Computed values

Formula	Space group	Case	Functional	Remark	Total magnetic moment per atom [μB/atom]	experiment
NbCo₂Al	#123	keeping the NbRu₂Al lattice	DFT (PBE)	-	0.5	unstrained NbCo2Al (L2_1, Fm-3m): saturation moment per atom 0.338 μB
TaNi₃	#139	keeping the TaGa₃ lattice	DFT (LDA)	-	0.0	-
TiAgNiAl	#99	-	DFT (PBE)	doubtful	0.2	-
VSc	#221	-	DFT (PBE)	not the ground state	1.7	-
NiSe	P63/mmc	on the lattice of NiS	PW91	-	0.0	-
VWSi	#216	-	DFT (PBEsol)	-	0.3	-
TaCo₂Al	#123	keeping the TaRu₂Al lattice	DFT (LDA)	-	0.2	unstrained TaCo2Al (phase not stated): saturation moment per atom 0.375 μB (at 4.2 or 5 K)
CoCuAl₂	#225	keeping the RhCuAl₂ lattice	DFT (r2SCAN)	-	0.2	-
VFe₂Cd	#225	-	DFT (LDA)	-	0.2	-
VSb₂	#140	keeping the TiSb₂ lattice	DFT (PBE)	-	0.1	-
CdCo₂Ge	#225	-	DFT (LDA)	-	0.0	-
AgTi	#141	-	optB88-vdW	-	0.7	-